Computed values

r²SCAN run on InCu2Ba2 (space group Cmmm) finished: energy width ΔE of the hyperbolic window = 0.00 eV, interband ε2 averaged over 800–2500 nm = 28
r²SCAN run on Ga8Ag3Ca3 (space group Immm) finished: energy width ΔE of the hyperbolic window = 0.00 eV, interband ε2 averaged over 800–2500 nm = 29
r²SCAN run on CuRh5Sc2Si2 (space group P4/mbm) finished: energy width ΔE of the hyperbolic window = 0.00 eV, interband ε2 averaged over 800–2500 nm = 36
r²SCAN run on Laves phase U2Fe3Ge (space group P63/mmc) finished: energy width ΔE of the hyperbolic window = 0.00 eV, interband ε2 averaged over 800–2500 nm = 51